Simulation summary

We ran r2SCAN on BaCo₂Nd in R3m, no. 160 and found that its volume is 28.6 Å³/atom.

When the (010) surface of K3LiGe4 in Pnma is calculated with r2SCAN, the surface energy is 0.21 J/m2.